Simulation summary

Compound & Symmetry & Case & Method & Remark & Result \\
\hline
gallium monophosphide (GaP) & F$\bar{4}$3m & under [100] uniaxial tensile stress & GGA-PBEsol & - & true stress in tension at 30% strain 25.1 GPa; true stress in tension at 32.5% strain 25.1 GPa; true stress in tension at 35% strain 24.1 GPa \\
ordered Hf$_{0.5}$Zr$_{0.5}$O$_2$ & P$\bar{1}$ & substitutional chromium impurity at the hafnium site, ordered compound, μ$_i$ set to the pure elements & rev-vdW-DF2 with HSE06 band edges & not checked against measurements & formation energy with the Fermi level at midgap 5.65 eV; defect charge state q (E$_F$ at midgap) -1 e \\
wurtzite GaN with Gd on 8.33% of the cation sites & - & (0001) film at -3% biaxial strain, one quasi-random Ga44Gd4N48 cell & r²SCAN & not checked against measurements & ε$_{11}$^S (static, ⊥ c) 9.66; clamped static relative permittivity along the c axis 11.16 \\
carbon (C) & Fd$\bar{3}$m & substitutional sulfur atom complexed with a substitutional nitrogen atom, trigonal C_3v center, charge q = +1 & RPBE at r²SCAN's lattice & - & ⟨d(N–C)⟩ over 3 C neighbors of the defect N 1.448 angstrom; ⟨d(S–C)⟩ over 3 C neighbors of the defect S 1.680 angstrom \\
gas-phase reaction MoOF4 + Si(NH2)3 → MoF4 + Si(O)(NH2)3 & - & second reactant: a molecular model of a K centre, which is a threefold Si with an unpaired electron; surface modeled: silicon nitride & ωB97M-V//ωB97X-D3(BJ) & not checked against measurements; the pair has a much lower bound form, so the molecule may stay on the site instead & ΔH$_{rxn}$ at 298 K 28.9 kJ/mol; Gibbs free energy of the products relative to the reactants at 100 °C and 1 bar 18.0 kJ/mol; Gibbs free energy of the products relative to the reactants at 200 °C and 1 bar 15.3 kJ/mol; Gibbs free energy of the products relative to the reactants at 300 °C and 1 bar 12.7 kJ/mol; Gibbs free energy of the products relative to the reactants at 400 °C and 1 bar 10.1 kJ/mol \\
HF$_2$⁻-induced Si–Si cleavage of SiH$_2$(OH)-Si(OH)$_3$ in water (cluster model for Si) & - & 3 extra explicit H2O, [etchant] = 1 M, associative pathway & ωB97M-V/C-PCM//B3LYP-D4 & this method missed its lab check; the change with temperature is unreliable; B3LYP-D4 and ωB97M-V disagree, so the saddle may be misplaced & base-10 logarithm of the per-bond Eyring rate in s⁻¹ at 80 °C and an etchant concentration of 1 mol L⁻¹ 0.4 \\
iridium (Ir) & Fm$\bar{3}$m & unsupported 0.44-nm-thick nanosheet with (111) faces, made, 2-layer slab at 300 K, current in the [1$\bar{2}$1] direction & PBEsol on rescaled r²SCAN geometries & not checked against measurements & width-normalised ballistic conductance for a chemical potential shift of -0.2 eV 12.7 G₀/nm; width-normalised ballistic conductance for a chemical potential shift of -0.1 eV 12.2 G₀/nm; width-normalised ballistic conductance for a chemical potential shift of +0.1 eV 12.5 G₀/nm; width-normalised ballistic conductance for a chemical potential shift of +0.2 eV 11.7 G₀/nm \\
gas-phase reaction GeMe3(hmds) → GeMe3 + hmds & - & hmds: bis(trimethylsilyl)amido & CCSD(T)//PBE0-D3(BJ) & not checked against measurements & bond dissociation enthalpy at 298 K 391.5 kJ/mol \\